First-principles data

## tetragonal BaPbTi2O6 (barium lead titanium oxide) [P4mm]
GGA-PBEsol results
heat of formation: -2.83 eV per atom

## monoclinic C3Hf8N3 [Cm], Cm ordering, 67% unlike pairs
SevenNet-0 (machine-learned potential) results
heat of formation: -1.23 eV per atom

## Mo2SeTe3 [P3m1]
r²SCAN results
remark: doubtful: it includes the strain energy of another functional's geometry
heat of formation: -0.38 eV per atom

## rhombohedral ordered In0.5Ga0.5S0.5Se0.5 [R3m]
optB88-vdW results
heat of formation: -0.61 eV per atom

## orthorhombic ordered Mg0.5Zn0.5Se [Pmn21]
WC results
heat of formation: -0.93 eV per atom

## hexagonal AlB5N6 [P-6m2]
PBE+D3(BJ) results
heat of formation: -0.73 eV per atom

## CuBiO2 [R-3m]
SevenNet-l3i5 (machine-learned potential) results
heat of formation: -0.59 eV per atom

## Pb2ZrNbO6 [P4/mmm], started as Pmmm
GGA-PBEsol results
heat of formation: -2.30 eV per atom

## monoclinic La2YCu3O6 (lanthanum yttrium copper oxide) [C2/m]
r²SCAN results
remark: doubtful: it includes the strain energy of another functional's geometry
heat of formation: -2.57 eV per atom

## orthorhombic AlB4N5 [Fmm2]
LDA results
remark: doubtful: it includes the strain energy of another functional's geometry
heat of formation: -1.14 eV per atom

## tetragonal VCoB2 (vanadium cobalt boride) [I-4m2]
r²SCAN results
remark: doubtful: it includes the strain energy of another functional's geometry
heat of formation: -0.58 eV per atom

## hexagonal Ba3Si (barium silicide) [P63/mcm]
PET-OMat-S (machine-learned potential) results
remark: doubtful: it includes the strain energy of another functional's geometry
heat of formation: -0.11 eV per atom

## rhombohedral S4SiZr [R-3m]
PET-OMat-S (machine-learned potential) results
heat of formation: -0.50 eV per atom

## orthorhombic PdSi4 (palladium silicide) [Ccce]
GGA-PBEsol results
heat of formation: -0.10 eV per atom

## trigonal In2NSb [P3m1]
GGA-PBEsol results
heat of formation: 0.16 eV per atom

## Al2AsSb [Cm]
GGA-PBEsol results
heat of formation: -0.24 eV per atom

## tetragonal La2PtVO6 (lanthanum platinum vanadium oxide) [P4/mmm]
GGA-PBEsol results
heat of formation: -2.33 eV per atom

## tetragonal LiCaGaP2 (lithium calcium gallium phosphide) [I-4m2]
RPBE results
heat of formation: -0.68 eV per atom

## GeTe, two-dimensional crystal
LDA results
heat of formation: 0.06 eV per atom

## hexagonal W6CdPbSe6 (tungsten cadmium lead selenide) [P-6]
GGA-PBE results
heat of formation: -0.16 eV per atom

## rhombohedral ordered Ta0.25Nb0.75C [R-3m]
GGA-PBE results
remark: doubtful: it includes the strain energy of another functional's geometry
heat of formation: -0.64 eV per atom

## orthorhombic W2MoIrO8 (tungsten molybdenum iridium oxide) [Cmm2]
GGA-PBEsol results
heat of formation: -1.69 eV per atom

## cubic AgCl6CsRbSb [F-43m]
GGA-PBEsol results
heat of formation: -1.32 eV per atom

## sulphohalite (ClFNa6O8S2)
GGA-PBEsol results
heat of formation: -1.98 eV per atom

## cubic ordered Hf0.5Zr0.5H2 [Fd-3m]
TPSS results
remark: doubtful: it includes the strain energy of another functional's geometry
heat of formation: -0.58 eV per atom

## orthorhombic CoH3Sb [Cmcm]
LDA results
heat of formation: 0.03 eV per atom

## trigonal ordered Sn0.25Ge0.375Si0.375 [P3m1]
LDA results
heat of formation: 0.11 eV per atom

## SiGe9 [Imm2]
r²SCAN results
heat of formation: 0.00 eV per atom

## orthorhombic ordered Hf0.5Ti0.5S2 [Cmmm]
GGA-PBEsol results
heat of formation: -1.34 eV per atom

## monoclinic Ge7Ni7PdSi [Pm]
GGA-PBEsol results
remark: doubtful: it includes the strain energy of another functional's geometry
heat of formation: -0.35 eV per atom

## hexagonal Ru6PbGe (ruthenium lead germanide) [P-6m2]
GGA-PBE results
heat of formation: 0.39 eV per atom

## BaSrZrTiO6 [P4/nmm]
GGA-PBEsol results
heat of formation: -3.30 eV per atom